DFT results

A neutral O vacancy (site 1 of 3) in V3O7 (space group Pmmn) (40-atom cell) was studied in r2SCAN+D3(BJ), where its net spin moment of the cell equals 6 μB and its largest spin moment on one atom equals 1.171 μB. Neutral V_O (site 3 of 4) in MgNiP2O7 (space group No. 5) (33 atoms/cell) was studied in DFT (PBEsol), where its net spin moment of the cell equals 6 μB and its largest spin moment on one atom equals 1.603 μB. Within DFT (r2SCAN), Bi_Ti (site 2 of 2) in HfTi2SiO8 (space group No. 35) (1-in-4 replacement) (remark: doubtful) is found to have a net spin moment of the cell of 0.500 μB and a largest spin moment on one atom of 0.082 μB. A neutral Se-on-B antisite in BPSe4 (space group I-4) (30-atom cell) was studied in WC (remark: doubtful), where its net spin moment of the cell equals 0.334 μB and its largest spin moment on one atom equals 0.056 μB. Neutral V_Zn in Mg2CdZnO4 (space group No. 123) (32 atoms/cell) was studied in DFT (PBEsol) (remark: doubtful: the moment doesn't fit the electron count, so bands are partly filled on this k-mesh), where its net spin moment of the cell equals 1.75 μB and its largest spin moment on one atom equals 0.154 μB. Within r2SCAN+rVV10, neutral V_Mn (4-fold site) in Cr3Mn3O8 (space group No. 12) (28 atoms/cell) (remark: not the ground state) is found to have a net spin moment of the cell of 39 μB and a largest spin moment on one atom of 4.167 μB. Within DFT (r2SCAN), neutral V_Rb in CsRbHgTe (space group No. 216) (32 atoms/cell) is found to have a net spin moment of the cell of 1 μB and a largest spin moment on one atom of 0.201 μB. Neutral V_B in CsBC4N4 (space group No. 15) (40 atoms/cell) was studied in DFT (r2SCAN), where its net spin moment of the cell equals 1 μB and its largest spin moment on one atom equals 0.094 μB. Within AM05, a neutral O vacancy in BaFeTeO6 (space group P312) (27-atom cell) (remark: doubtful: the moment doesn't fit the electron count, so bands are partly filled on this k-mesh) is found to have a net spin moment of the cell of 6.827 μB and a largest spin moment on one atom of 2.783 μB. F substituting for O in a sheet of NiO2 (1 in 24) was studied in hybrid DFT (HSE06), where its net spin moment of the cell equals 1 μB. Within DFT (r2SCAN), neutral V_P in InPO4 (space group No. 82) (30 atoms/cell) (remark: doubtful: two programs disagree under PBEsol) is found to have a net spin moment of the cell of 1 μB. Within hybrid DFT (HSE06), Sr_Ru in RuAl2 (space group No. 70) (1-in-8 replacement) (remark: doubtful) is found to have a net spin moment of the cell of 0.000 μB. Within DFT-LDA, Bi substituting for Ge (4-fold site) in Sn2Ge3SiN8 (space group Imm2) (1 in 6) (remark: doubtful) is found to have a net spin moment of the cell of 0.169 μB and a largest spin moment on one atom of 0.021 μB. Neutral Al_i in TlMnAlF6 (space group No. 149) (27 atoms/cell) was studied in DFT (r2SCAN), where its net spin moment of the cell equals 14 μB and its largest spin moment on one atom equals 4.367 μB. Neutral V_O (site 2 of 2) in 4H hexagonal perovskite BaCrO3 (40 atoms/cell) was studied in hybrid DFT (HSE06) (remark: not the ground state), where its net spin moment of the cell equals 18 μB and its largest spin moment on one atom equals 2.388 μB. Within DFT (r2SCAN), Sn_Bi in a sheet of BiSb3S3Te3 (1-in-4 replacement) is found to have a net spin moment of the cell of 1 μB and a largest spin moment on one atom of 0.150 μB. Within mBEEF, Nb substituting for Ge in ilmenite-type ZnGeO3 (space group R-3) (1 in 8) is found to have a net spin moment of the cell of 0.926 μB and a largest spin moment on one atom of 0.696 μB. Within AM05, neutral V_H (4-fold site) in FrNaH2 (space group No. 129) (32 atoms/cell) is found to have a net spin moment of the cell of 0.999 μB and a largest spin moment on one atom of 0.014 μB. Pt_Mn in MgMn2O4 (space group No. 70) (1-in-8 replacement) was studied in MS-PBEl, where its net spin moment of the cell equals 3 μB and its largest spin moment on one atom equals 3.642 μB. Ag_Mg in Mg2C3 (space group No. 12) (1-in-24 replacement) was studied in SCAN+rVV10, where its net spin moment of the cell equals 1 μB and its largest spin moment on one atom equals 0.106 μB. Within vdW-DF-cx, neutral V_Ga (next to 2 P and 2 Sb) in InGa2P2Sb (space group No. 8) (36 atoms/cell) (remark: doubtful) is found to have a net spin moment of the cell of 0.140 μB and a largest spin moment on one atom of 0.052 μB. Within WC, In substituting for Mg in MgTiF6 (space group Fm-3m) (1 in 4) is found to have a net spin moment of the cell of 1 μB and a largest spin moment on one atom of 0.286 μB. P substituting for C in a sheet of CoC4N2H4Cl2 (1 in 8) was studied in DFT (PBEsol), where its net spin moment of the cell equals 3 μB and its largest spin moment on one atom equals 1.043 μB. Within DFT (PBEsol), neutral V_Fr in FrInO2 (space group No. 122) (32 atoms/cell) is found to have a net spin moment of the cell of 1 μB and a largest spin moment on one atom of 0.061 μB. Within DFT (r2SCAN), C_N (site 7 of 7) in Ga4Al3N7 (space group No. 160) (C doping level: 4.76%) (remark: doubtful) is found to have a net spin moment of the cell of 0.120 μB and a largest spin moment on one atom of 0.032 μB. As_S (site 1 of 3) in K2Sn2S5 (space group No. 15) (1-in-20 replacement) was studied in DFT (r2SCAN), where its net spin moment of the cell equals 1 μB and its largest spin moment on one atom equals 0.505 μB. W substituting for Mg (3-fold site) in Mg3BN3 (space group P63/mmc) (1 in 24) was studied in BEEF-vdW (remark: doubtful: the moment doesn't fit the electron count, so bands are partly filled on this k-mesh), where its net spin moment of the cell equals 1 μB and its largest spin moment on one atom equals 0.702 μB. Within hybrid DFT (HSE06), Pb_Y in perovskite YVO3 (space group No. 62) (1-in-8 replacement) is found to have a net spin moment of the cell of 15 μB and a largest spin moment on one atom of 1.599 μB. Hf substituting for Ta in Ca2Ta2O7 (space group C2/m) (1 in 6) was studied in DFT (PBEsol), where its net spin moment of the cell equals 0.990 μB and its largest spin moment on one atom equals 0.246 μB. Within DFT (PBEsol), S substituting for Br in H6AlO4Br (space group C2/c) (1 in 4) is found to have a net spin moment of the cell of 1 μB and a largest spin moment on one atom of 0.565 μB. Within BLYP, Pb_Au in RbKAuSb (space group No. 38) (1-in-8 replacement) (remark: doubtful: the moment doesn't fit the electron count, so bands are partly filled on this k-mesh) is found to have a net spin moment of the cell of 0.898 μB and a largest spin moment on one atom of 0.421 μB. Within DFT (r2SCAN), neutral Li_i in YUO4 (space group No. 141) (24 atoms/cell) is found to have a net spin moment of the cell of 5 μB and a largest spin moment on one atom of 1.400 μB.